formula; space group; case; theory; remark; result
amorphous In-Ga-Zn-O (In:Ga:Zn = 2:1:2); -; "17 O atoms (those within 4 Å of the defect) at an O vacancy holding two H (charge 0; as two H on metals; the missing O was bonded to 2 In, 1 Ga and 1 Zn; nearest metals Zn at 1.9 Å, In at 2.2 Å, Ga at 2.3 Å, In at 2.6 Å and Zn at 3.1 Å)"; r2SCAN; "not checked against measurements; a learned potential made the glass; includes a lasting rearrangement of the glass"; mean initial-state O 1s core-level shift (CLS) in binding energy vs. the same atoms without the defect 0.14 eV
gas-phase electron-impact dissociative ionization e + VO(OH)3 → VO(OH)2⁺ + OH + 2e; -; -; B2GP-PLYP-D3(BJ)//ωB97X-D3(BJ); not checked against measurements; minimum energy thermochemically required for the reaction at 0 K 12.65 eV
an isolated pair of neutral N and Ne atoms; -; lowest electronic state found, positive if the Ne end is positive; scalar-relativistic r2SCAN; -; "net electric dipole at a pair distance of 0.07 Å -0.40 D; net electric dipole at a pair distance of 0.1 Å -0.69 D; net electric dipole at a pair distance of 0.125 Å -0.89 D; net electric dipole at a pair distance of 0.15 Å -1.06 D; net electric dipole at a pair distance of 0.2 Å -1.32 D; net electric dipole at a pair distance of 0.25 Å -1.32 D"
Ga1 N1; P63mc, #186; wurtzite, (10-11)[-12-10] shear, all other stress components relaxed; PBEsol; the same calculation in r2SCAN missed its lab check; ideal shear strength τ_max (first peak of true stress vs. strain) 22.3 GPa
O solute at an asymmetric Σ75 (3 -4 0)/(2 -11 10) boundary (θ = 52.2°) in BCC Mo; -; lowest arrangement found, 2.69 solute atoms per nm²; PBEsol + Landauer transport; "the same calculation in r2SCAN missed its lab check on pure metals' clean boundaries; the solute changed the boundary's structure"; "additional specific resistance due to the solute 0.090 fΩ m²; area-normalized resistance 0.996 fΩ m²; average reflection probability R for electrons incident from the (3 -4 0) grain 55.1 %; average reflection probability R for electrons incident from the (2 -11 10) grain 54.4 %; Landauer conductance per unit area 0.5498 ×10¹⁵ S/m²"
the gas-phase reaction GeCl3(OEt) → GeCl3(OH) + C2H4; -; -; CCSD(T)//PBE0-D3(BJ); not checked against measurements; ΔH‡_298K for a single step 248.5 kJ mol⁻¹
polar orthorhombic (Pca21) ZrO2 with Al on 3.12% of the cation sites and Ta on 3.12% of the cation sites; -; stress-free, one quasi-random Zr30AlTaO64 cell, uniform polarization reversal with the polar and spacer layers swapping roles; PBEsol; not checked against measurements; "energy of the polarization-reversed state with respect to the starting state, for a fixed dopant arrangement -1.9 meV per formula unit; Ps = ΔP/2 along the c axis 51.6 μC cm⁻²"
hydrogen interstitial near the heterointerface of an amorphous Al2O3 film on amorphous InGa3Zn2O8; -; d = 0.6 Å from interface 1 into a-InGa3Zn2O8, bonding: 1 O (q = +1), 1 Zn (q = -1); TASK; "one site in one model; its depth differs with its charge; the same calculation in HSE06 missed its lab check"; effective Hubbard correlation energy U of the defect at charge 0 -4.13 eV
decomposition of adsorbed CH3Br to adsorbed CH3 and adsorbed Br on the nitrogen-terminated (10-11) face of ε-TaN; -; -; r2SCAN+rVV10//rev-vdW-DF2; the same calculation in rev-vdW-DF2 missed its lab check; "reaction barrier measured from the adsorbed reactant 0.00 eV; transition-state energy relative to the gas-phase reactant -1.39 eV"
gaseous [InH3]2; -; name: indium trihydride dimer; PBE0-D3(BJ)//ωB97X-D3(BJ); not checked against measurements; "IE_v 10.20 eV; adiabatic ionization energy (AIE) with the cation as a loose complex of fragments 7.78 eV; adiabatic electron affinity (rearranged anion) 0.96 eV; vertical photodetachment energy of the anion in its rearranged form 3.09 eV"
Ru; P63/mmc, #194; migration of the C interstitial, highest-lying saddle-point configuration for carbon migration in the [001] direction, 3-fold coordinated by ruthenium; r2SCAN; -; "lower C vibrational frequency ħω normal to the jump path in a rigid host lattice 105 meV; vibrational quantum of C for the higher of two modes orthogonal to the reaction coordinate (rigid host) 105 meV"
alpha-quartz SiO2; -; Fe_Si defect, charge -1, spin 5/2, about C2 symmetry, nucleus: O with 1 Si at 1.58 Å and 1 Fe at 1.84 Å, 1.84 Å from the atom with the most spin, mean of 2 alike; DD-PBE0 on HSE06 geometries; -; "¹⁷O isotropic hyperfine coupling constant -15.7 MHz; b(¹⁷O) in A∥ = a + 2b -1.86 MHz; ¹⁷O quadrupole coupling constant -3.45 MHz; spin density integrated over the atom's Voronoi cell 0.140 electrons"
the aqueous cleavage of the Ge-O bond of Ge(OH)3-OSi(OH)3 (a cluster model of SiGe's oxide) by H3PO4; -; 3 further explicit waters, etchant at 1 mol/L, associative path; LC-ωPBE-D3(BJ)/SMD//B3LYP-D4; this method missed its lab check; "G(reactant complex) − G(separated reactants) at 25 °C -0.1 kJ mol⁻¹; relative Gibbs energy of TS1 (Ge-O formation, 25 °C, separated reactants taken as zero) 36.3 kJ mol⁻¹; relative free energy ΔG of the adduct IM1 at 25 °C (separated reactants taken as zero) 18.6 kJ mol⁻¹; Gibbs free energy change from the isolated reactants to the second transition state (hydrogen transfer) at 25 °C 40.1 kJ mol⁻¹; G(INT2, adduct) − G(separated reactants) at 25 °C 38.9 kJ mol⁻¹; Gibbs free energy of TS3 (Ge-O bond cleavage) relative to the separated reactants at 25 °C 41.8 kJ mol⁻¹"
ZrO2 (polar orthorhombic Pca2₁) doped with Fe on 12.5% of the cation sublattice and charge-balanced by vacancies on 3.12% of O sites; -; cell and ions relaxed to zero stress, single Zr28Fe4O62 SQS cell; r2SCAN; not checked against measurements; computed band gap (counting any defect levels) 1.70 eV
amorphous In-Ga-Zn-O (In:Ga:Zn = 2:1:3); -; "O atom (bonded to 1 In and 3 Zn; 2.90 Å from the defect) at an O vacancy holding one H (charge -1; as H on metal; the missing O was bonded to 2 In and 2 Zn; nearest metals Zn at 1.9 Å, In at 1.9 Å, Zn at 2.3 Å, In at 2.6 Å and Zn at 3.7 Å)"; LAK on r2SCAN geometries; "such values missed their lab check; a learned potential made the glass; it may ionize in a larger cell; metals trap two of the electrons, and in HSE06 such forms are almost never as stable as charge +1"; C_Q(¹⁷O) -2.92 MHz
the gas-phase insertion Ga(CH3)3 + SiCl2 → Ga(SiCl2CH3)(CH3)2; -; -; r2SCAN-D4//ωB97X-D3(BJ); -; ΔHr(T = 298 K) -192.3 kJ mol⁻¹
180°-twisted HfSe2 bilayer with AbC AcB stacking; -; strain: +4% biaxial, stacking order: bottom → top, anions: uppercase; r2SCAN+rVV10; not checked against measurements; "vertical separation between the closest atomic planes of neighboring layers 3.198 Å; electrostatic potential difference (vacuum above minus vacuum below) 30.8 mV; in-plane rigid-layer mode frequency 11.8 cm⁻¹; ω_LBM (rigid layers) 25.8 cm⁻¹; difference in mean electrostatic potential at the atomic sites (upper layer minus lower) 24.2 mV; electron transfer between the layers (positive when the upper layer gains electrons) -0.71 ×10¹² cm⁻²"
amorphous TiO2 with 4.1 OH per nm²; -; reaction O-H* + Ru(PhEt)(Et-chd) → O-Ru(Et-chd)(PhEt·H)* (Ru(PhEt)(Et-chd) = (1-ethyl-1,4-cyclohexadiene)(ethylbenzene)ruthenium), 1.46 nm² cell, gas at 10 Pa; transition-state theory on r2SCAN+rVV10; "this method missed its lab check on sticking probabilities; a higher saddle may lie on the way; a lower path may exist; crowded by its periodic images; one patch of a glass that a learned potential made; the product can fall back, so it assumes a further step that takes 1 s; the saddle covers only part of the step; with estimated vibrations"; "lg(r_net / s⁻¹) per site, competing pathways excluded, T = 150 °C -5.1; lg(r_net / s⁻¹) per site, competing pathways excluded, T = 250 °C -6.2; lg(r_net / s⁻¹) per site, competing pathways excluded, T = 350 °C -7.8; lg(r_net / s⁻¹) per site, competing pathways excluded, T = 450 °C -8.9"
reaction Ti(CH3NCH2)(N(CH3)2)Cl2* → Ti(N(CH3)2)Cl2* + CH3NCH2* on Si/Ti-terminated C54-TiSi2(131) (axes a < b < c); -; -; harmonic transition-state theory on RPBE//rev-vdW-DF2; -; "log10 of the rate constant of the forward reaction in s⁻¹ at 200 °C 10.2; log10 of the rate constant of the forward reaction in s⁻¹ at 300 °C 10.7; log10 of the rate constant of the forward reaction in s⁻¹ at 400 °C 11.0; lg(k_rev/s⁻¹) at 300 °C, site-normalised, unit coverages 0.7"
P substituting for one Si atom at a depth of 2.3 Å in Mo/Si-terminated tetragonal MoSi2(110); -; -; BEEF-vdW on rescaled rev-vdW-DF2 geometries; the same calculation in rev-vdW-DF2 missed its lab check on pure metals; "ΔE for host + PH3(g) → host with P in place of one Si + 3/2 H2(g) + Si(s) -0.08 eV; segregation energy relative to the equivalent site 4.5 Å below the surface (negative if this site is favored) -0.10 eV"
otherwise clean Si(001)-2×1, with its top three layers of Ge; -; reaction H* + H* → H2(g) (recombinative desorption) at the two atoms of one dimer (Ge-H and Ge-H), surface supercell of 2.36 nm²; rev-vdW-DF2//r2SCAN+rVV10; "not checked against measurements; other bonds change too; the surface rearranged as it relaxed"; "reaction energy including product desorption 0.79 eV; ΔE_rxn (adsorbed products, before desorption) 0.72 eV; E_des of the gaseous product 0.07 eV"
slab of Pca2_1 HfO2(111) in contact on both sides with the Si face of short-circuited NiSi2(111) electrodes; -; 6 cation planes thick, fluorite-type NiSi2 strained to fit the film, abrupt single-domain model, polarization counted from cubic fluorite, planes counted from the interface that the polarization points away from; r2SCAN+rVV10; "not checked against measurements; the electrode is strained by up to 6.5%"; "DOS(EF) of cation plane 1 0.028 per eV per cation; DOS(EF) of cation plane 2 0.0025 per eV per cation; DOS(EF) of cation plane 3 0.00013 per eV per cation; DOS(EF) of cation plane 4 0.00021 per eV per cation; DOS(EF) of cation plane 5 0.0042 per eV per cation; DOS(EF) of cation plane 6 0.067 per eV per cation"
β-Si3N4; -; P_N defect, nitrogen site having 3 silicon neighbours, mean distance 1.74 Å, excess of spin-up over spin-down worth 1 μB at charge -1 and 0 μB at charge -2, charge -1 relaxed to a metastable form; HSE06; "one charge is never the lowest (negative U); such barriers missed their lab check, and real ones can be far lower"; "ΔEb for electron capture, q = -1 (classical, from potential energy curves along the configuration coordinate) 0.23 eV; Marcus barrier for electron capture in charge state -1 0.30 eV; Marcus barrier for valence-band hole capture by the -2 charge state 1.77 eV"
dissociative electron attachment to gas-phase TaCl3 yielding TaCl2⁻ + Cl; -; -; r2SCAN-D4//ωB97X-D3(BJ); "not checked against measurements; a ground state's spin is unsure"; minimum energy thermochemically required for the reaction at 0 K 3.71 eV
amorphous In-Ga-Zn-O (In:Ga:Zn = 5:1:3); -; O atom (bonded to 3 In and 1 Zn at 1.98 to 2.17 Å), defect-free, melt-quenched sample 4; LAK on r2SCAN geometries; "such values missed their lab check; a learned potential made the glass"; C_Q(¹⁷O) 1.57 MHz
gaseous NiF(dmamp); -; name: (1-dimethylamino-2-methyl-2-propoxo)fluoronickel; binary-encounter-Bethe (BEB) theory on Hartree-Fock orbitals with an ωB97M-V threshold; "not checked against measurements; its ionization threshold is unsure; Hartree-Fock's electronic state may differ from DFT's"; "total ionization cross section at an incident electron energy of 70 eV 20.6 Å²; total ionization cross section at an incident electron energy of 100 eV 21.0 Å²; total ionization cross section at an incident electron energy of 200 eV 18.0 Å²; total ionization cross section at an incident electron energy of 500 eV 11.3 Å²; total ionization cross section at an incident electron energy of 1000 eV 7.07 Å²"
bare Cu(111); -; "reaction [C4H10N]* + Hf(NMe2)4 → NMe2* + [C4H10N]Hf(NMe2)3 (Hf(NMe2)4 = tetrakis(dimethylamido)hafnium) at a full inhibitor layer of butylamine (bound by BuNH2 → C4H10N* + ½ H2; 6.1 per nm²), 1.48 nm² cell"; optB88-vdW//r2SCAN+rVV10; "not checked against measurements; a surface atom is drawn up, over an unknown barrier; an inhibitor lifts off the surface, over an unknown barrier; includes a rearrangement of the surface; the top may be a constrained point on the way into the layer"; ETS relative to the separated reactants 2.21 eV
HCO adsorbed on Al-terminated Al3Ta(110); -; -; rev-vdW-DF2; -; "net adsorbate charge (Bader partitioning of the electron density) -1.88 e; ΔΦ upon adsorption (1 adsorbate per 1.4 nm²) -0.01 eV; highest-frequency harmonic mode of the adsorbate 2972 cm⁻¹"
monoclinic (P21/c) Hf0.5Zr0.5O2 with Y on 12.5% of the cation sites and Ta on 12.5% of the cation sites; -; stress-free, one quasi-random Hf12Zr12Y4Ta4O64 cell; r2SCAN; not checked against measurements; computed band gap (counting any defect levels) 3.90 eV
monoclinic HfO2; -; Sn_Hf defect, total magnetic moment 1 μB for q = -1 and 0 μB for q = -2; HISS; "one charge is never the lowest (negative U); the host also self-traps holes; such values missed their lab check"; "Eem^vert (h⁺ capture, initial q = -2) 3.75 eV; vertical valence-band-to-defect transition energy, initial charge -1 6.28 eV"
(2×2) phase of fcc-site O on Ir(111) at 1/4 ML coverage; -; "N atom (in C6H19N3Si; bonded to 2 C and Si, and to Ir of the surface) of reacted SiH(NMe2)3 (rearranged), adsorbate coverage of 0.98 per nm²"; RPBE ΔSCF on r2SCAN+rVV10 geometries; "its lab check passed, but had no case like this; other products may be lower"; nitrogen 1s electron binding energy below the Fermi level after calibration against a single experimental peak 399.41 eV
Cu2O(100) with 5.6×10¹⁴ cm⁻² bridging OH (copper native oxide model); -; inhibitor layer of ethanol (bound by EtOH + OH* → C2H5O* + H2O), supercell area of 1.43 nm²; optB88-vdW//r2SCAN+rVV10; r2SCAN+rVV10 missed its lab check on layers' densities and losses; "mean reaction energy of the molecules added between 0 and 0.7 per nm² -0.21 eV; mean reaction energy of the molecules added between 0.7 and 1.4 per nm² -0.25 eV; mean reaction energy of the molecules added between 1.4 and 2.1 per nm² -0.24 eV; mean reaction energy of the molecules added between 2.1 and 2.8 per nm² -0.29 eV; mean reaction energy of the molecules added between 2.8 and 3.5 per nm² -0.21 eV; mean reaction energy of the molecules added between 3.5 and 4.2 per nm² -0.26 eV"